First-principles data

hybrid DFT (HSE06) gives Ti_Sc in tetragonal Al₃MoSc₄ [I4/mmm, #139] (5% Ti-doped) (remark: doubtful: the average over energy may be far from the value at the Fermi level itself, and can even change the other way) a DOS near EF (about ±0.4 eV) of 0.350 states/eV per atom.
MVS predicts that neutral Hᵢ in tetragonal AuPt₉Nb₂ [P4/mmm, #123] (24-atom simulation cell) has a DOS near EF (about ±0.4 eV) of 0.402 states/eV per atom.
HSE06+D3(BJ) gives neutral Va_Nb in 2H-niobium ditelluride [P6₃/mmc, #194] (24-atom simulation cell) a DOS near EF (about ±0.4 eV) of 0.434 states/eV per atom.
HSE03 gives a neutral O interstitial in AuAg14Bi [Amm2] (32-atom cell) a DOS near EF (about ±0.4 eV) of 0.254 states/eV per atom.
HSE06+D3(BJ) predicts that Ni substituting for Nb in 1T-NbS2 [P-3m1] (1 in 9) has a DOS near EF (about ±0.4 eV) of 0.338 states/eV per atom.
DFT-PBEsol predicts that neutral Va_Ni in orthorhombic AlNiIrY₂ [Imm2, #44] (30-atom simulation cell) has a DOS near EF (about ±0.4 eV) of 0.754 states/eV per atom.
revTPSS predicts that Bi substituting for As (next to 3 Pd and 6 Zr) in ZrPdAs [P31m] (1 in 9) (remark: doubtful: the average over energy may be far from the value at the Fermi level itself, and can even change the other way) has a DOS near EF (about ±0.4 eV) of 0.596 states/eV per atom.
DFT-PBEsol gives AuInSn [Cm] a DOS near EF (about ±0.4 eV) of 0.373 states/eV per atom.
hybrid DFT (HSE06) gives a neutral Sn vacancy (13-fold site) in AgSn5 [Fmmm] (24-atom cell) a DOS near EF (about ±0.4 eV) of 0.398 states/eV per atom.
r2SCAN+SOC gives monoclinic Pt₂IrMo₃ [P2/m, #10] a DOS near EF (about ±0.4 eV) of 0.566 states/eV per atom.
r2SCAN+rVV10 predicts that Cr_Cu in monoclinic CuCo₂MnN [P2/m, #10] (substitution level 1/6) has a DOS near EF (about ±0.4 eV) of 0.553 states/eV per atom, a spin polarization near the Fermi level of -36.57 %, a net spin magnetisation per cell of 43.19 μ_B and a highest spin magnetic moment among all atomic sites of 3.442 μ_B.
r2SCAN+D3(BJ) predicts that monoclinic PtTiSe₃Te [Cm, #8] has a DOS near EF (about ±0.4 eV) of 0.422 states/eV per atom.
DFT (r2SCAN) gives Mn_Co in tetragonal PtCo₂V [P4/mmm, #123] (substitution level 1/16) (remark: doubtful) a DOS near EF (about ±0.4 eV) of 0.682 states/eV per atom, a spin polarization near the Fermi level of -79.24 %, a net spin magnetisation per cell of 9.123 μ_B and a highest spin magnetic moment among all atomic sites of 3.277 μ_B.
vdW-DF2 gives a neutral Zr vacancy (site 1 of 2) in Zr2Ta2WC5 [Cm] (30-atom cell) a DOS near EF (about ±0.4 eV) of 0.247 states/eV per atom.
HSE12 gives orthorhombic Sn₄CuPd [Fmmm, #69] a DOS near EF (about ±0.4 eV) of 0.324 states/eV per atom.
r2SCAN+SOC gives rhombohedral ZnRh₃ [R-3m, #166] a DOS near EF (about ±0.4 eV) of 1.079 states/eV per atom.